Calculated properties

Task: estimate the PBEsol on r²SCAN geometries result for Ca diffusion by exchange with a vacancy in copper dialuminide [I4/mcm] (replacing aluminum, with an aluminum-site vacancy as its partner) (remark: the same calculation in r2SCAN missed its lab check; an upper bound).
Answer: diffusion activation energy at constant vacancy concentration 0.48 eV

Q: What does r²SCAN with a full core hole give for an O atom (neighbours Ga at 1.83 Å (which has 5 O), Ga at 1.93 Å (5 O), In at 2.16 Å (6 O)) in amorphous ternary oxide containing indium and gallium in a mole ratio of 1 to 2 (defect-free quenched configuration #6, spectral broadening 1 eV, measured ZnO peak used as the energy calibration standard) (remark: such values missed their lab check; a learned potential made the glass)?
A: The O K-edge absorption threshold (taken at a cross-section of 0.25 Mb) is 532.44 eV, the normalized first moment of the O K-edge XAS spectrum over 528–548 eV is 538.85 eV, the O K-edge NEXAFS peak position (1st of 4) is 534.3 eV, the O K-edge photoabsorption peak location (no. 2 of 4) is 535.7 eV, the O K-edge absorption peak energy (3rd of 4 peaks) is 538.9 eV and the O K-edge XANES peak energy (peak 4 of 4) is 543.4 eV.

Q: What does r2SCAN give for a Ga atom (with a share of the trapped electrons; neighbours O at 1.90, 1.90 and 1.92 Å; nearest metal Zn at 2.34 Å; 1.37 Å from the defect) at an O vacancy (charge 0; the missing O was bonded to 2 Ga and 1 Zn; nearest metals Ga at 1.4 Å, Zn at 1.9 Å, Ga at 2.0 Å, Ga at 3.3 Å and Ga at 3.4 Å) in amorphous ternary oxide containing gallium and zinc in a mole ratio of 1 to 1 (remark: not checked against measurements; a learned potential made the glass; with the core hole its sign may differ)?
A: The Ga 1s BE shift (initial state only) vs. mean Ga BE of the defect-free film is -0.48 eV and the Ga 1s binding energy shift in the initial-state approximation, relative to the same atom without the defect is -0.14 eV.

Q: What does HSE06 give for interstitial O near the interface of amorphous Al2O3 on amorphous InGaZn4O7 (5.1 Å into the amorphous Al2O3 from interface 1, bonded to 3 Al at charge 0, bonded to 3 Al at charge -2, Fermi level at the VBM of amorphous InGaZn4O7, against O2 molecules) (remark: one site in one model; the defect moves or rebonds away from this site; not checked against measurements)?
A: The defect formation energy in charge state 0 is 1.29 eV and the defect formation energy in charge state -1 is 3.18 eV.

Task: estimate the DD-RSH-CAM result for an As_O center in ordered Hf0.5Zr0.5O2 [Cmmm] (Wyckoff site 4g with 1 Hf and 2 Zr neighbors at an average distance of 2.10 Å) (remark: the carriers may be the host's own; a charge may not be stable; this method missed its lab check).
Answer: most positive stable charge state 7 e

Q: What does BEEF-vdW on rescaled rev-vdW-DF2 geometries give for one substitutional indium atom on the titanium sublattice 4.6 Å beneath the Si/Ti-terminated (131) facet of TiSi2 in the C54 structure (indexed with a < b < c) (remark: the same calculation in rev-vdW-DF2 missed its lab check on pure metals)?
A: The In-on-Ti defect formation energy E_f (chemical potentials: gas-phase InH3 − 3/2 H2 for In, elemental solid for Ti) is 1.94 eV.

Task: estimate the r²SCAN-D4/SMD//B3LYP-D4 with no outer waters result for [Mo(H2O)6]³⁺(aq) + C2H4O7P2⁴⁻(aq) ⇌ [Mo(C2H5O7P2)(OH)(H2O)3]⁻(aq) + 2 H2O (ligand, in any protonation state: 1-hydroxyethane-1,1-diphosphonate) (remark: the same calculation in ωB97M-V/SMD missed its lab check; the method's mean absolute error on like measurements is 10.1 log units).
Answer: binding constant expressed as log10 K at 25 °C 50.9

Q: What does transition-state theory with Eckart tunneling on ωB97M-V//ωB97X-D3(BJ) give for the protolytic elimination of CH4 from Sn(CH3)3Cl + HCl to form Sn(CH3)2Cl2 in the gas phase (remark: this method missed its lab check on rates)?
A: The log10 of the high-pressure-limit rate constant (cm³ molecule⁻¹ s⁻¹) at 100 °C is -25.1, the log10 of the high-pressure-limit rate constant (cm³ molecule⁻¹ s⁻¹) at 200 °C is -22.7, the log10 of the high-pressure-limit rate constant (cm³ molecule⁻¹ s⁻¹) at 300 °C is -21.0 and the log10 of the high-pressure-limit rate constant (cm³ molecule⁻¹ s⁻¹) at 400 °C is -19.8.

Q: What does rev-vdW-DF2 give for the band of the Mo-Cl stretch of Cl bonded to Mo (mixed with the Hf-O stretch of O bonded to Hf and Mo; one mode per cell) at the reacting site before the step O-MoO2Cl* + H2O → O-MoO2(OH)* + HCl (earlier: MoO2Cl2 binds at O-H and loses Cl as HCl) on hydroxylated monoclinic HfO2(-111), with 2.3 terminal OH and 2.3 bridging OH per nm² (1.3 nm² cell) (remark: such values missed their lab check in r2SCAN+rVV10)?
A: The vibrational frequency in the harmonic approximation is 394 1/cm.

Q: What does r2SCAN give for Ni3Sn4 [C2/m] (Ni3Sn4-type structure, axes b < c < a, β = 105°, in shear on (100) along [010], other stresses relaxed)?
A: The lowest phonon frequency at 24.5% shear strain (small-supercell wavevectors, translational modes excluded, negative if imaginary) is -0.20 THz.

Task: estimate the r²SCAN on HSE06 geometries result for a nearest-neighbor Mg_Si–O_i pair in β-silicon nitride (charge -1, spin 1/2, about Cs symmetry, nucleus: N with 2 Si at 1.64 to 1.65 Å and 1 Mg at 1.91 Å, 3.89 Å from the atom with the most spin).
Answer: C_Q(¹⁴N) 1.57 MHz and net spin within the atom's Voronoi cell 0.016 electrons

Q: What does r²SCAN on HSE06 geometries give for a nearest-neighbor Cl_O–Y_Zr pair in baddeleyite (zirconia) (charge -1, spin 1/2, on the O site with 3 Zr at a mean 2.09 Å, about C1 symmetry, nucleus: Zr with 7 O at 2.06 to 2.29 Å, 3.11 Å from the atom with the most spin) (remark: not checked against measurements; the sign means little, as η is near 1)?
A: The quadrupolar coupling constant of ⁹¹Zr is 8.62 MHz.

Task: estimate the r²SCAN+rVV10 result for free-standing monolayer 1H-MoS2 with three empty S columns encircling one ring and one adsorbed Nb atom (at the saddle point for penetration through the sheet).
Answer: vertical distance from the sheet midplane 0.00 angstrom, Q_B(Nb) 0.64 e, Hirshfeld-partitioned spin magnetization on Nb 0.08 μ_B, net spin moment 1 μ_B, shortest Nb–Mo distance d_min 2.28 angstrom and deformation energy of the sheet 1.55 eV

Q: What does rev-vdW-DF2 give for MoO2Br2 adsorbed on Mo(110) precovered with 14.3 Al per nm² (1.12 nm² cell) (remark: this method missed its lab check on clean surfaces; an adsorbed state may be short-lived; it may split as it lands)?
A: The adsorption energy ΔE_ads (exothermic negative) is -3.74 eV and the weakening of adsorption relative to the clean surface (positive if weaker) is 1.70 eV.

Q: What does r²SCAN+rVV10 give for a single Zn adatom on Si(100)-(2×1), with one OH and one H on each dimer, and every OH on the same side of the row (remark: the adatom is only metastable, as it can react with the surface)?
A: The nearest-neighbour distance to H at the preferred adsorption site is 2.48 angstrom, the adatom z coordinate at its ground-state site, with the clean surface's topmost atom at z = 0 is -0.95 angstrom, the QTAIM (Bader) charge at the minimum-energy site is 0.14 e and the abs(m_s) of the adatom from Hirshfeld partitioning, lowest-energy adsorption site is 0.00 μ_B.

Q: What does B3LYP-D4/C-PCM give for the first transition state in the aqueous cleavage of the Sn-O bond of Sn(CH3)2(OH)-OSn(OH)2CH3 (a cluster model of a tin-oxo resist) by HF (3 further explicit waters, etchant at 1 mol/L, a path on which the metal first binds the new group; at this point: Sn-F forms and 3 H transfers)?
A: The length of the Sn–O bond to the leaving group is 2.019 angstrom, the magnitude of the imaginary frequency ν‡ is 94 1/cm, the forming Sn–F bond distance is 2.544 angstrom and the ∠(forming bond, bond to LG) is 80 deg.

Task: estimate the r2SCAN result for a Zn atom (bonded to 4 O; 2.46 Å from the defect) at an O vacancy with one H 3.0 Å away (charge -1; as H on metal; the missing O was bonded to 1 In and 3 Zn; the metals nearest to the vacant site are Zn at 1.4 Å, Zn at 1.5 Å, In at 2.1 Å, Zn at 2.5 Å and Zn at 3.2 Å) in amorphous ternary oxide containing indium and zinc in a mole ratio of 1 to 3 (remark: such values missed their lab check; a learned potential made the glass; it may ionize in a larger cell; metals trap two of the electrons, and in HSE06 such forms are almost never as stable as charge +1; the sign means little, as η is near 1).
Answer: ⁶⁷Zn C_Q -23.8 MHz and quadrupolar asymmetry 0.97

Q: What does r²SCAN+rVV10 give for a C_i center in rhombohedral bismuth selenide [R-3m] (remark: the spin is unsure; a lower state may be missing)?
A: The number of unpaired electrons in the +4 charge state is 0.0, the number of unpaired electrons in the +3 charge state is 1, the number of unpaired electrons in the +2 charge state is 0.0, the number of unpaired electrons in the +1 charge state is 1, the number of unpaired electrons in the 0 charge state is 2 and the number of unpaired electrons in the -2 charge state is 0.0.

Q: What does HISS give for V_N near the SiO2/GaN interface on the polar faces of GaN (3.2 Å into the GaN from interface 2, the N face, (000-1), of GaN against SiO2, at a site bonded to 4 Ga, Fermi level at the VBM of GaN, against N2 molecules) (remark: one site in one model; not converged with the cell's size; not checked against measurements)?
A: The defect formation energy in charge state +3 is -1.58 eV and the defect formation energy in charge state +2 is -0.30 eV.

Task: estimate the r²SCAN + transition-state theory with a kT/h prefactor result for a threefold-coordinated Si atom with one dangling bond and three Si neighbours, near the interface between HfSiO4 and Si(001) (0.6 Å into the Si from interface 1, the upper (001) face of Si against HfSiO4, total charge +1, reaction: Si-H + H in a bond of the channel → bare Si + H2) (remark: one path at one site in one model; the H2 is bound to the site; the same calculation in HSE06 missed its lab check).
Answer: log10 of the reverse-reaction rate per second with zero-point vibrational energy correction, 125 °C 7.9 and log10 of the reverse-reaction rate per second with zero-point vibrational energy correction, 400 °C 10.2

Q: What does r²SCAN-D4//ωB97X-D3(BJ) give for the gas-phase dissociative electron attachment e⁻ + Si(GeH3)(NMe2)3 → Si(NMe2)3 + GeH3⁻ (remark: not checked against measurements)?
A: The 0 K thermochemical threshold energy is 1.39 eV.

Task: estimate the r2SCAN result for Sb substituting for Si at the coincidence interface of Si-terminated NiSi2(111) with N-terminated TiN(111) (one solute atom per 0.88 nm², matched at 7:12 surface cells, rotated by 10.9°, TiN strained by -2.8% and -2.8%) (remark: not checked against measurements; an idealized interface, with no sites tried inside the TiN).
Answer: lowest segregation energy, referenced to a substitutional site in bulk NiSi2 (negative values favour segregation) -1.36 eV

Task: estimate the rev-vdW-DF2 result for an ordered monolayer of the alcohol C8H18O (R-OH → RO* + H*, R = octyl, H* on a surface anion) on adsorbate-free MgO(100) (coverage 3.25 molecules nm⁻², 2 per surface cell) (remark: this kind of calculation missed its lab check; such changes were mostly too negative; protons moved, so the layer isn't quite the equation's product).
Answer: coating-induced vacuum level shift without band bending -0.11 eV

Task: estimate the HSE06 at r²SCAN's lattice result for a nearest-neighbor S_O–F_i pair in low quartz (silica) (charge +1, C1 symmetry, atom: the defect's F, with 1 S, 7 O and 4 Si as neighbours).
Answer: highest local vibrational mode (LVM) frequency with only this atom allowed to move 687 1/cm

Task: estimate the rev-vdW-DF2 result for an ordered monolayer of the carboxylic acid C11H5F17O2 (R-COOH → RCOO* + ½ H2, R = 1H,1H,2H,2H-perfluorodecyl) on clean Pd(111) single-crystal surface (coverage 3.05 molecules nm⁻², 1 per surface cell) (remark: not checked against measurements; r2SCAN+rVV10's magnetism here may be an artefact).
Answer: reaction energy per molecule relative to the uncoated surface and gas-phase molecules (negative = favorable) -0.92 eV, ΔE_rxn per unit area (vs uncoated surface + gas, negative if exothermic) -2.8 eV/nm² and Φ_bare 5.57 eV

Q: What does RPBE ΔSCF on r²SCAN+rVV10 geometries give for a surface W atom (bonded to H and 10 W, and to C of the adsorbate; level with the adsorbate-free surface's top heavy atom; one of 2 alike) beside the adsorbed product of the step InMe3 → InMe2* + Me* on uncovered (110) face of tungsten (adsorption density 0.88 nm⁻²) (remark: its lab check passed, but had no case like this; the product may have lower forms)?
A: The W 4f7/2 binding energy (referenced to the Fermi level, calibrated to one measured line) is 31.25 eV and the W 4f7/2 CLS relative to the substrate component is -0.14 eV.

Q: What does r2SCAN give for an In atom (bonded to 4 O and 1 H; to 5 O without the defect; 1.83 Å from the defect) at interstitial H (charge -1; as H on metal; nearest metals Zn at 1.6 Å, In at 1.8 Å, Zn at 2.3 Å, Zn at 3.3 Å and In at 3.4 Å) in amorphous ternary oxide containing indium and zinc in a mole ratio of 1 to 2 (remark: not checked against measurements; a learned potential made the glass; usually not the lowest form at this charge; without the cell's charged background, about 0.2 eV higher per unit of positive charge; with the core hole its sign may differ)?
A: The In 1s BE shift (initial state only) vs. mean In BE of the defect-free film is 0.03 eV and the In 1s binding energy shift in the initial-state approximation, relative to the same atom without the defect is 0.01 eV.

Q: What does HSE06 ΔSCF on r²SCAN geometries give for an In atom (neighbours O at 2.03, 2.08, 2.22 and 2.22 Å; H at 1.82 Å; nearest metal Ga at 2.92 Å; 1.82 Å from the defect) at an O vacancy holding one H (charge +1; as H on metal; the missing O was bonded to 3 In and 1 Ga; nearest metals In at 2.0 Å, In at 2.1 Å, Ga at 2.4 Å, In at 2.6 Å and In at 3.8 Å) in amorphous ternary oxide containing indium and gallium in a mole ratio of 1 to 1 (remark: not checked against measurements; a learned potential made the glass; without the cell's charged background, about 0.2 eV higher per unit of positive charge)?
A: The In 3d BE shift vs. mean In BE of the defect-free film is 0.31 eV.

Q: What does RPBE give for dimolybdenum carbide [Pbcn] (ζ-Fe2N structure, a < c < b, shear along [001] on (010), remaining stresses relaxed to zero) (remark: past the first instability in r2SCAN)?
A: The shear stress (true) at 21% applied shear strain is 19.1 GPa and the shear stress (true) at 22.8% applied shear strain is 19.0 GPa.

Task: estimate the r2SCAN result for an extra Zn atom in borophosphosilicate glass at a 3:2:14 ratio of B to P to Si (q = 0, mean over supercells) (remark: not checked against measurements; the glass is a bond-switching model).
Answer: E_m for migration 10 Å away from the lowest-energy site 2.07 eV

Task: estimate the r2SCAN result for beryllium [P6_3/mmc] (under (0001)[2-1-10] shear, all other stress components relaxed).
Answer: normal strain ε_n across the shear plane at γ = 17.5% 2.1 %, normal strain ε_n across the shear plane at γ = 19.2% 2.4 % and normal strain ε_n across the shear plane at γ = 21% 2.8 %

Q: What does HSE06 give for migration of the In interstitial in aluminum arsenide (path: the lowest for long-range travel, charge +1) (remark: not checked against measurements)?
A: The migration barrier E_m is 0.60 eV.